Relaxed structures from a DFT study of the reaction O-AlMe2* + H2 → O-AlHMe* + CH4 (co-reactant's ligand exchange; following O-H* + AlMe3 → O-AlMe2* + CH4; the grafted Al is bonded to one O and one OH of the surface) on α-cristobalite SiO2(101) with 4.9 single silanols per nm²

They can include metastable forms, forms that only their symmetry keeps from distorting, and reference structures, such as a clean host or a free molecule. Many lattices were held, and may come from another functional. Learned potentials proposed many of the starting structures, and made any amorphous part.

A slab (1 Al, 1 C, 19 H, 64 O and 32 Si atoms), relaxed in r2SCAN+rVV10 with the first 40 atoms held:
117
Lattice="12.8567 0 0 -2.0524 12.6918 0 0 0 25" pbc="T T F"
H 7.08 2.814 6
H 3.353 5.987 6
H -0.375 9.16 6
H 8.755 12.333 6
H 1.73 0.184 6.474
H 10.859 3.357 6.474
H 7.132 6.53 6.474
H 3.405 9.703 6.474
O 5.86 1.102 7.332
O 2.133 4.275 7.332
O 11.262 7.448 7.332
O 7.535 10.621 7.332
Si 6.589 2.542 7.355
Si 2.862 5.715 7.355
Si -0.866 8.888 7.355
Si 8.264 12.061 7.355
Si 2.254 0.295 7.843
O 9.267 0.518 7.774
Si 11.383 3.467 7.843
O 5.539 3.691 7.774
Si 7.656 6.64 7.843
O 1.812 6.864 7.774
Si 3.929 9.813 7.843
O 10.941 10.037 7.774
O 0 2.816 7.898
O 9.129 5.989 7.898
O 5.402 9.162 7.898
O 1.675 12.335 7.898
Si 5.232 0.017 8.345
O 2.383 1.84 8.29
Si 1.505 3.19 8.345
O 11.512 5.013 8.29
Si 10.634 6.363 8.345
O 7.785 8.186 8.29
Si 6.907 9.536 8.345
O 4.058 11.358 8.29
O 7.806 2.577 8.414
O 4.078 5.75 8.414
O 0.351 8.923 8.414
O 9.481 12.096 8.414
Si 1.644 8.063 8.847
Si 9.106 1.719 8.856
O 10.408 2.673 8.867
Si 5.378 4.896 8.859
O 6.683 5.847 8.865
O 2.955 9.013 8.868
Si 10.785 11.238 8.855
O -0.775 12.199 8.862
O 5.236 0.659 9.829
O 1.533 3.84 9.817
O 10.643 7.004 9.825
O 6.973 10.152 9.832
O 1.387 7.456 10.319
O 8.909 1.152 10.363
O 5.18 4.378 10.38
O 10.624 10.664 10.355
O 0.057 2.167 11.203
Si 0.84 3.586 11.245
O 9.201 5.332 11.244
O 5.493 8.483 11.234
O 1.734 11.674 11.237
Si 4.557 0.399 11.269
Si 9.978 6.758 11.27
Si 6.305 9.884 11.267
O 5.271 11.103 11.546
O 3.568 1.616 11.644
O -0.187 4.786 11.571
O 8.959 7.962 11.616
Si 1.885 7.664 11.841
Si 9.387 1.357 11.9
Si 5.632 4.57 11.928
Si 11.092 10.885 11.895
O 3.36 7.016 12.003
O 10.862 0.767 12.149
O 7.107 3.968 12.161
O 2.045 9.222 12.201
O -0.302 10.274 12.182
O 9.452 2.914 12.307
Si 4.86 7.491 12.347
O -1.661 12.459 12.254
O 5.757 0.407 12.376
Si 12.416 1.141 12.364
O 1.992 3.604 12.378
Si 8.659 4.32 12.397
O 5.718 6.122 12.392
O 11.142 6.774 12.391
O 7.419 9.904 12.433
Si 1.262 10.63 12.411
Si -0.408 5.89 12.74
Si 5.026 12.236 12.657
O 8.346 0.517 12.838
Si 3.312 2.759 12.769
O 0.871 6.88 12.83
Si 8.783 9.078 12.789
O 10.006 10.131 12.82
O 4.589 3.748 12.853
O 4.946 8.37 13.727
O -0.202 1.858 13.811
O 8.875 5.023 13.85
O 1.659 11.26 13.816
O -0.751 5.141 14.143
H 5.019 10.466 14.066
O 4.652 11.375 14.054
H 0.699 1.794 14.164
O 2.918 2.106 14.203
H 9.784 5.045 14.183
O 8.659 8.387 14.241
H -0.434 4.235 14.252
H 8.495 7.437 14.277
H 4.406 8.125 14.487
H 3.526 1.501 14.646
Al 2.925 11.317 15.016
H 5.357 1.165 15.397
H 3.192 9.901 15.71
C 5.018 0.311 16.003
H 4.059 0.581 16.461
H 5.733 0.252 16.832

A slab (1 Al, 1 C, 19 H, 64 O and 32 Si atoms), relaxed in r2SCAN+rVV10 with the first 40 atoms held:
117
Lattice="12.8567 0 0 -2.0524 12.6918 0 0 0 25" pbc="T T F"
H 7.08 2.814 6
H 3.353 5.987 6
H -0.375 9.16 6
H 8.755 12.333 6
H 1.73 0.184 6.474
H 10.859 3.357 6.474
H 7.132 6.53 6.474
H 3.405 9.703 6.474
O 5.86 1.102 7.332
O 2.133 4.275 7.332
O 11.262 7.448 7.332
O 7.535 10.621 7.332
Si 6.589 2.542 7.355
Si 2.862 5.715 7.355
Si -0.866 8.888 7.355
Si 8.264 12.061 7.355
Si 2.254 0.294 7.843
O 9.266 0.518 7.774
Si 11.383 3.467 7.843
O 5.539 3.691 7.774
Si 7.656 6.64 7.843
O 1.812 6.864 7.774
Si 3.929 9.813 7.843
O 10.942 10.037 7.774
O 0 2.816 7.898
O 9.129 5.989 7.898
O 5.402 9.162 7.898
O 1.675 12.335 7.898
Si 5.232 0.017 8.345
O 2.383 1.84 8.29
Si 1.505 3.19 8.345
O 11.512 5.013 8.29
Si 10.634 6.363 8.345
O 7.785 8.186 8.29
Si 6.907 9.536 8.345
O 4.058 11.358 8.29
O 7.806 2.577 8.414
O 4.078 5.75 8.414
O 0.351 8.923 8.414
O 9.48 12.096 8.414
Si 1.645 8.064 8.847
Si 9.107 1.72 8.856
O 10.409 2.674 8.867
Si 5.378 4.895 8.855
O 6.681 5.85 8.866
O 2.955 9.014 8.868
Si 10.784 11.237 8.855
O -0.774 12.198 8.864
O 5.238 0.673 9.819
O 1.537 3.831 9.823
O 10.653 7.009 9.821
O 6.941 10.154 9.838
O 1.398 7.458 10.321
O 10.614 10.656 10.35
O 8.921 1.153 10.366
O 5.187 4.354 10.367
O 0.067 2.166 11.223
O 9.211 5.335 11.233
O 1.76 11.672 11.223
Si 4.554 0.413 11.256
Si 0.857 3.581 11.26
Si 9.99 6.759 11.266
O 5.475 8.507 11.275
Si 6.305 9.897 11.293
O 3.552 1.616 11.63
O -0.163 4.788 11.585
O 8.968 7.958 11.613
O 5.28 11.113 11.621
Si 1.908 7.666 11.841
Si 9.411 1.367 11.898
Si 5.651 4.542 11.909
Si -1.75 10.871 11.883
O 3.377 7.005 12
O 7.13 3.943 12.139
O -0.284 10.256 12.136
O 10.877 0.757 12.156
O 2.074 9.226 12.195
O -1.646 12.443 12.241
O 9.495 2.927 12.296
O 5.761 0.449 12.351
Si 12.434 1.125 12.374
O 2.006 3.596 12.398
Si 8.676 4.318 12.383
O 5.746 6.098 12.357
O 11.155 6.775 12.386
Si 4.881 7.461 12.357
O 7.447 9.914 12.431
Si 1.274 10.626 12.389
Si -0.39 5.901 12.743
Si 5.026 12.294 12.675
O 8.356 0.558 12.846
Si 3.328 2.745 12.781
O 4.61 3.734 12.841
O 0.886 6.894 12.832
Si 8.799 9.074 12.786
O 10.036 10.111 12.823
O -0.179 1.811 13.832
O 8.88 5.026 13.837
O 4.989 8.26 13.781
O 1.63 11.259 13.801
O 4.594 11.543 14.123
H 0.723 1.745 14.181
O 2.984 2.085 14.217
H 9.787 5.037 14.178
O -0.745 5.173 14.155
O 8.656 8.373 14.235
H -0.377 4.295 14.31
H 8.552 7.415 14.257
H 5.009 10.679 14.287
H 3.639 1.495 14.645
H 4.831 7.771 14.593
Al 2.823 11.643 15.001
H 4.784 0.52 15.341
H 3.123 9.291 15.941
C 3.093 10.296 16.38
H 4.014 10.435 16.957
H 2.269 10.288 17.101

A slab (1 Al, 1 C, 19 H, 64 O and 32 Si atoms), relaxed in r2SCAN+rVV10 with the first 40 atoms held:
117
Lattice="12.8567 0 0 -2.0524 12.6918 0 0 0 25" pbc="T T F"
H 7.08 2.814 6
H 3.353 5.987 6
H -0.375 9.16 6
H 8.755 12.333 6
H 1.73 0.184 6.474
H 10.859 3.357 6.474
H 7.132 6.53 6.474
H 3.405 9.703 6.474
O 5.86 1.102 7.332
O 2.133 4.275 7.332
O 11.262 7.448 7.332
O 7.535 10.621 7.332
Si 6.589 2.542 7.355
Si 2.862 5.715 7.355
Si -0.866 8.888 7.355
Si 8.264 12.061 7.355
Si 2.254 0.295 7.843
O 9.267 0.518 7.774
Si 11.383 3.467 7.843
O 5.539 3.691 7.774
Si 7.656 6.64 7.843
O 1.812 6.864 7.774
Si 3.929 9.813 7.843
O 10.941 10.037 7.774
O 0 2.816 7.898
O 9.129 5.989 7.898
O 5.402 9.162 7.898
O 1.675 12.335 7.898
Si 5.232 0.017 8.345
O 2.383 1.84 8.29
Si 1.505 3.19 8.345
O 11.512 5.013 8.29
Si 10.634 6.363 8.345
O 7.785 8.186 8.29
Si 6.907 9.536 8.345
O 4.058 11.358 8.29
O 7.806 2.577 8.414
O 4.078 5.75 8.414
O 0.351 8.923 8.414
O 9.481 12.096 8.414
Si 9.104 1.719 8.848
Si 5.381 4.895 8.847
O 10.409 2.673 8.866
O 6.683 5.848 8.868
Si 1.65 8.07 8.865
O 2.96 9.015 8.864
Si 10.774 11.236 8.851
O -0.775 12.189 8.868
O 5.288 0.639 9.831
O 10.674 7.004 9.823
O 6.918 10.172 9.827
O 1.551 3.783 9.851
O 8.878 1.148 10.338
O 5.196 4.316 10.348
O 10.514 10.656 10.333
O 1.451 7.554 10.388
O 0.049 2.116 11.235
O 9.238 5.303 11.206
O 1.805 11.577 11.173
Si 4.625 0.301 11.258
Si 0.876 3.502 11.287
Si 10.01 6.728 11.26
O 5.498 8.488 11.255
Si 6.272 9.913 11.279
O 3.562 1.495 11.579
O -0.097 4.734 11.644
O 8.975 7.912 11.612
O 5.248 11.107 11.642
Si 9.387 1.334 11.862
Si 5.695 4.525 11.872
Si 1.913 7.735 11.938
Si 11.044 10.819 11.854
O 10.843 0.668 12.036
O -0.338 10.189 11.965
O 7.166 3.922 12.124
O 3.392 7.117 12.138
O 9.548 2.896 12.253
O 5.752 6.075 12.295
O -1.686 12.379 12.268
O 5.748 0.354 12.417
Si 12.374 1.058 12.355
O 2.037 3.431 12.436
Si 8.723 4.278 12.358
O 11.17 6.724 12.387
Si 4.94 7.473 12.396
O 1.996 9.273 12.429
O 7.449 9.925 12.385
Si 1.157 10.664 12.371
Si 3.422 2.654 12.672
O 8.331 0.597 12.829
O 4.653 3.679 12.8
Si -0.368 5.871 12.769
Si 8.75 9.043 12.755
O 10.034 10.023 12.837
Si 5.055 12.236 12.796
O 0.89 6.878 12.861
O 1.218 11.522 13.71
O -0.284 1.759 13.807
O 8.945 4.977 13.815
O 5.13 8.148 13.862
O 3.392 1.851 14.156
H 9.85 4.938 14.159
O -0.732 5.141 14.181
H 6.038 8.249 14.181
O 8.393 8.322 14.17
H -0.394 4.246 14.312
H 8.713 7.421 14.3
O 4.956 11.585 14.27
H 0.271 1.241 14.429
H 4.525 10.728 14.356
H 4.003 2.225 14.806
Al 2.923 0.048 14.89
H 1.346 0.261 15.104
H 5.174 0.156 16.117
C 4.12 0.127 16.421
H 3.935 0.99 17.073
H 1.958 11.935 17.058
